When an As dangling bond, one As, one Ga and one In backbond, near the Al2O3/In0.5Ga0.5As(001) interface with As-terminated In0.5Ga0.5As (1.4 Å into the In0.5Ga0.5As from interface 2, the lower As-terminated (001) face of In0.5Ga0.5As against Al2O3, total charge 0, reaction: among the atoms of As• + H2S, a step that forms As-S) is calculated with HISS (remark: one path at one site in one model; a more direct path may be much lower; a doubtful saddle; no saddle lies above both ends; not checked against measurements), the apparent reaction barrier measured from the isolated neutral dangling bond and gaseous H2S is -0.06 eV.
We ran r2SCAN+rVV10 on trivalent Si center back-bonded to two Si atoms and one O atom near the Si(001)/HfO2 interface (0.4 Å into the Si from interface 1, the upper (001) face of Si against HfO2, total charge 0, reaction: Si• + H2S → Si-SH + H) (remark: one path at one site in one model; the bonds that change differ from those named; the released atom ends up bonded, not free; not checked against measurements) and found that its apparent reaction barrier measured from the isolated neutral dangling bond and gaseous H2S is 0.06 eV and its relative energy of the final state (zero: separated neutral dangling bond and H2S gas molecule) is -0.31 eV.